Computed values

Sc₄Ru₃Si, film, in (110) orientation,, slab thickness of about 9 Å, surface indexed in the ordered cell
functional: DFT-HSE06
density of states within about 0.2 eV of the Fermi level: 0.536 states/eV per atom

LaCu2SnSb [P4/nmm]
functional: DFT-PBEsol
density of states within about 0.2 eV of the Fermi level: 0.149 states/eV per atom

Ir3RhAl4 [I4/mmm]
functional: HSE12
density of states within about 0.2 eV of the Fermi level: 0.172 states/eV per atom

La6Co2Pd [P-31m], (11-20) surface, 10.4 Å film
functional: DFT-r2SCAN
density of states within about 0.2 eV of the Fermi level: 0.953 states/eV per atom

Nb2GaC [R-3m], (11-20) surface, 4.7 Å film
functional: DFT-r2SCAN
density of states within about 0.2 eV of the Fermi level: 0.601 states/eV per atom

ordered Ba₀.₅Sr₀.₅, film, in (101̄0) orientation,, thickness t ≈ 11 Å
functional: HSEsol
density of states within about 0.2 eV of the Fermi level: 1.253 states/eV per atom

Po(001) surface [#221], 9.9 Å thick layer
functional: DFT-HSE06
density of states within about 0.2 eV of the Fermi level: 0.557 states/eV per atom

IrRhAl4 [C2/m], (010) surface, 5.4 Å film
functional: DFT-PBEsol
remark: doubtful
density of states within about 0.2 eV of the Fermi level: 0.626 states/eV per atom

NpCu₂Ge₂(100) surface [#139], 8.0 Å thick layer
functional: DFT-PBEsol
remark: doubtful
density of states within about 0.2 eV of the Fermi level: 1.776 states/eV per atom
spin polarisation near the Fermi level: 80.44 %

Ta4Mo5 [I4/mmm], (110) surface, 20.3 Å film
functional: r²SCAN+SOC
density of states within about 0.2 eV of the Fermi level: 0.670 states/eV per atom

RuIr₄Co₃(110) surface [#123], 9.3 Å thick layer
functional: DFT-r2SCAN
remark: doubtful
density of states within about 0.2 eV of the Fermi level: 0.973 states/eV per atom
spin polarisation near the Fermi level: -24.04 %
largest spin moment on one atom: 2.208 μB

ScAg₂Zn(001) surface [#63], 4.6 Å thick layer
functional: DFT-PBEsol
density of states within about 0.2 eV of the Fermi level: 0.690 states/eV per atom